formula	symmetry	theory	result
USc2Cs3S6	C2/m	r2SCAN+rVV10	electrons per atom (filled shells, Cs 5p) 5.9; band centre from the Fermi level (filled shells, Cs 5p) -10.44 eV; electrons per atom (filled shells, Sc 3d) 1.6; electrons per atom (filled shells, U 6d) 2.1; electrons per atom (filled shells, U 5f) 3.1; band centre from the Fermi level (filled shells, U 5f) -0.39 eV
Tl2NpCl6	P21/c	r2SCAN+U	electrons per atom (filled shells, Cl 3p) 5.3; band centre from the valence band top (filled shells, Cl 3p) -1.74 eV
C11H15N3O3S	P-1	r2SCAN+rVV10	electrons per atom (filled shells, N 2p) 3.4; band centre from the valence band top (filled shells, N 2p) -4.69 eV; electrons per atom (filled shells, S 3p) 1.5; band centre from the valence band top (filled shells, S 3p) -7.61 eV
CsKBiO3	C2/c	r²SCAN	electrons per atom (filled shells, Cs 5p) 5.9; band centre from the Fermi level (filled shells, Cs 5p) -9.25 eV; electrons per atom (filled shells, K 3p) 5.9; band centre from the Fermi level (filled shells, K 3p) -13.77 eV; electrons per atom (filled shells, Bi 6s) 1.4; band centre from the Fermi level (filled shells, Bi 6s) -9.62 eV
La2Ni4AgAs3	P-4m2	r²SCAN	electrons per atom (filled shells, Ag 4d) 9.8; band centre from the Fermi level (filled shells, Ag 4d) -5.49 eV; electrons per atom (filled shells, As 4s) 1.6; band centre from the Fermi level (filled shells, As 4s) -11.70 eV; electrons per atom (filled shells, As 4p) 3.8; band centre from the Fermi level (filled shells, As 4p) -3.95 eV
C3H7CdCl2NO2	Pna21	r2SCAN+rVV10	electrons per atom (filled shells, C 2p) 2.6; band centre from the valence band top (filled shells, C 2p) -4.83 eV; electrons per atom (filled shells, O 2p) 4.8; band centre from the valence band top (filled shells, O 2p) -2.90 eV; electrons per atom (filled shells, Cl 3p) 5.7; band centre from the valence band top (filled shells, Cl 3p) -1.14 eV
C7H16N2O4	P21	r2SCAN+rVV10	electrons per atom (filled shells, N 2p) 3.7; band centre from the valence band top (filled shells, N 2p) -6.06 eV
Pu7PBr12	R-3	r2SCAN+U	electrons per atom (filled shells, Pu 6d) 1.6; electrons per atom (filled shells, Pu 5f) 5.6; band centre from the Fermi level (filled shells, Pu 5f) -1.18 eV; electrons per atom (filled shells, P 3p) 3.6; band centre from the Fermi level (filled shells, P 3p) -3.03 eV; electrons per atom (filled shells, Br 4p) 5.2